First-principles data

r2SCAN+rVV10 predicts that the reaction Si-N + H2S → Si-SH + H-N of one molecule with one Si-N bond in hydrogenated amorphous silicon carbonitride (SiCN:H) with 39% H (modelled as Si36N22C28H54) (at one 1.79 Å bond picked for a low product, with the attacked Si bonded to 4 N, and the leaving N to 3 Si at angles of 112° and 127° to the bond, with the molecule beside it, before it reacts) (remark: the glass is a bond-switching model) has a QTAIM charge of the attacked Si center of 3.08 e, a Bader effective charge of the departing N atom of -2.32 e, a Bader charge q of the S from the incoming molecule of 0.07 e and a net Bader charge on the transferring H of -0.03 e. transition-state theory on rev-vdW-DF2//r2SCAN+rVV10 predicts that the reaction O-H* + MoCl5 → O-MoCl4* + HCl at a full inhibitor layer of ethanol (bound by EtOH + OH* → C2H5O* + H2O; 4.1 per nm²), less one molecule per cell, on amorphous TiO2 with 4.1 OH/nm² (1.46 nm² supercell, gas pressure 10 Pa) (remark: not checked against measurements; from a constrained structure, not a true saddle; one patch of a glass that a learned potential made; the products lie above the transition state; with estimated vibrations) has a log10 of the rate constant from the adsorbed state in s⁻¹ at 400 °C of 5.1.